Calculated properties

formula & system & functional & remark & net per-cycle Cu growth at 200 °C [atoms/nm²] \\
\hline
thermal ALD of Cu onto Cu(111) with alternating Cu(P(CH$_{3}$)$_{3}$)(acac) and N$_{2}$H$_{4}$ pulses, precursor first & doses: 10 Pa for 2 s then 100 Pa for 10 s, with 5 s purges, acac: acetylacetonate & a mean-field microkinetic model on rev-vdW-DF2 (worse than guessing on published processes) & this model missed its lab check; the model has no sink for the precursor's carbon, so any that stays limits growth; self-limited growth, with solid C favoured; growth that counts as self-limited may still rise with the dose; the cycles swing, perhaps falsely, and their mean is taken & 0.79 \\